## the reaction CCO* → CO* + C* on Ru(10-11)
r2SCAN+rVV10//rev-vdW-DF2 results
remark: not checked against measurements
reaction energy (each species adsorbed separately): -1.14 eV

## amorphous SiO2 with 4.1 OH per nm², reaction [CHO2]* + Ru(tmm)(CO)3 → [CHO2]Ru(tmm)(CO)2* + CO (Ru(tmm)(CO)3 = tricarbonyl(trimethylenemethane)ruthenium) at a full inhibitor layer of HCOOH (bound by HCOOH + OH* → CHO2* + H2O; 4.1 per nm²), 1.45 nm² cell
HSE06-D3(BJ)//r2SCAN+rVV10 results
remark: not checked against measurements; one patch of a glass that a learned potential made; the slab has a lower form
reaction energy (from the separated reactants to the adsorbed products): 0.97 eV

## reaction Al(dmap)* → Al* + dmap* on Cu(111), dmap: 1-dimethylamino-2-propoxide
rev-vdW-DF2 results
remark: this method puts whole depositions too far uphill
reaction energy (each species adsorbed separately): 1.74 eV

## Mo(110) with a terrace F density of 3.6 per nm², etch step *MoF3 + *F → MoF4(g) (the Mo is an adatom, and takes F from the terrace), 1.12 nm² cell
RPBE//r2SCAN+rVV10 results
remark: not checked against measurements; the open-shell product is less sure
reaction energy (to the separated products): 2.55 eV